DFT results

At the r²SCAN on HSE06 geometries level, bismuth on the silicon site in sinoite (Si2N2O) (charge -2, spin 1/2, about C1 symmetry, nucleus: N with 2 Si at 1.64 Å, 2.65 Å from the atom with the most spin) (remark: this charge is never the stable one; in a test radical the isotropic part was over 25% off the all-electron value) shows an isotropic ¹⁴N hyperfine coupling a of 37.5 MHz and an axial ¹⁴N hyperfine coupling b (A∥ = a + 2b) of 5.68 MHz. According to HSE, a magnesium–hydrogen defect pair (Mg_B–H_i) in BN (F-43m, #216) (charge -1, spin 1/2, about C3v symmetry, nucleus: N with 4 B at 1.56 to 1.59 Å, 3.14 Å from the atom with the most spin, mean of 3 alike) (remark: this charge is never the stable one) has an isotropic ¹⁴N hyperfine coupling a of 6.58 MHz, an axial ¹⁴N hyperfine coupling b (A∥ = a + 2b) of 0.21 MHz, a net spin on the atom (in its Voronoi cell) of 0.003 electrons, a net s spin on the atom (in its PAW sphere) of 0.002 electrons and a net p spin on the atom (in its PAW sphere) of 0.001 electrons.